According to DFT-r2SCAN, an I-on-S substitution (IS) (site 3 of 3) in Ag1 La3 S7 Sn1 [P6_3] (substitution level 1/28) has a lattice constant a of 10.45 Å, a lattice constant c of 6.219 Å, a mean distance from the doped site to its nearest neighbour of 2.764 Å and a change in volume per atom of 2.168 %.

According to HSE06+D3(BJ), a 2D form of Bi2 S4 Sb4 Te5 [Cm] (1 monolayer) has an ionization energy of 5.45 eV.

At the DFT-HSE06 level, Sn substituting for Bi in Na2AuBi [Cmcm] (1 in 8) shows a calculated widest gap near the Fermi level of 0.232 eV and a calculated gap between filled and empty levels of 0.000 eV.

At the DFT-PBEsol level, Cu2 O4 Pd1 Pt1 [P2/m] shows a calculated band gap of 0.00 eV.

At the DFT-r2SCAN level, a Bi-on-Sn substitution (BiSn) in a sheet of S4 Sn1 Te1 (substitution level 1/12) shows a largest spin moment on one atom of 0.053 μB.

At the r²SCAN+SOC level, the (010) surface of TaNb3C2 [Pmn21] (10.9 Å film) shows a work function of 3.30 eV.

According to MS0, Hf substituting for Zr (13-fold site) in Zr6CoSn2 [P-62m] (1 in 18) (remark: doubtful: it includes the strain energy of another functional's geometry) has a substitution energy of 0.26 eV.

At the r²SCAN+SOC level, a K-on-Ba substitution (KBa) in ordered Ba0.5Sr0.5PtGa [P-3m1] (substitution level 1/4) shows a density of states within about 0.4 eV of the Fermi level of 0.592 states/eV per atom.

According to r²SCAN+D3(BJ), Al2 Bi1 La1 O6 [Imm2] has an energy of formation of -2.99 eV/atom.

At the HSEsol level, a Sr-on-La substitution (SrLa) in La1 Ni1 O3 [R-3c] (substitution level 1/8) shows a net spin moment of the cell of 7 μB and a largest spin moment on one atom of 1.128 μB.

According to r²SCAN+D3(BJ), Tl substituting for Si (site 1 of 2) in B3Si [Imma] (1 in 16) (remark: doubtful: the cell isn't fully relaxed) has a net spin moment of the cell of 1 μB and a largest spin moment on one atom of 0.128 μB.

According to DFT-PBEsol, a Fe-on-Mo substitution (FeMo) in wolframite-type MgMoO4 [P2/c] (substitution level 1/4) has a calculated gap between filled and empty levels of 0.000 eV.

At the DFT-HSE06 level, neutral antisite N on the Hf sublattice (NHf) in Hf1 Mo1 N2 [P-6m2] (pure-element reservoirs, 32-atom supercell) (remark: doubtful: it includes the strain energy of another functional's geometry) shows a defect formation energy of 10.62 eV.

At the vdW-DF level, Hf2InC [R3m] shows a density of states within about 0.2 eV of the Fermi level of 0.247 states/eV per atom and a mean Fermi velocity of 6.161 10⁵ m/s.

According to mBJ, Ba1 O6 Sn1 Sr1 Ti1 [F-43m] has a mean electron mass of 0.48 m_e.

According to N12, W2Mo3S10 [Cm] has a hole mass (harmonic mean over directions) of 0.728 m_e.